CrSe2 [P6_3/mmc, #194], (0001) plane strained biaxially by +2% by rev-vdW-DF2 => cell volume per atom 19 A^3/atom
SnGeO4 [Pmn2_1, #31] by MACE-MPA-0+D3(BJ) (machine-learned potential) => cell volume per atom 11 A^3/atom
Ti2TaMoSi4 [Pmm2, #25] by PET-OMAD-S (machine-learned potential) => cell volume per atom 15 A^3/atom
ZrSi3O8 [Fmm2, #42] by r2SCAN => cell volume per atom 20 A^3/atom
Ga6AlInP8 [Pm, #6], [010] axis strained uniaxially by -1.6% by GFN1-xTB (tight binding) => cell volume per atom 22 A^3/atom
ScSn2TaO6 [Amm2] by MACE-MPA-0 (machine-learned potential) => cell volume per atom 15 A^3/atom
ZnSiN2 [P2_1/c, #14], at p = 5 GPa by r2SCAN => cell volume per atom 11 A^3/atom
ZrTiH2 [Pmmm, #47], (010) plane strained biaxially by -1% by PBE => cell volume per atom 11 A^3/atom
Pb2SbAuTe5 [P3m1] by PBEsol => cell volume per atom 30 A^3/atom
CoPd [R-3m, #166], [0001] axis strained uniaxially by +2.25% by PET-OMat-S (machine-learned potential) => cell volume per atom 14 A^3/atom
MgSnZn2O4 [C2/m, #12], at p = 8 GPa by r2SCAN => cell volume per atom 11 A^3/atom
AlBN2 [P3m1, #156], (0001) plane strained biaxially by -1.5% by r2SCAN => cell volume per atom 8 A^3/atom